According to GGA-PBEsol, Mn5W4 (P-3m1) has a calculated density of 14.39 g cm⁻³, a mean nearest-neighbor separation of 2.501 Å, a lattice parameter a of 4.177 Å, a unit-cell parameter c of 7.716 Å and a mean bond length between the Mn site and its 8 nearest neighbours of 2.577 Å.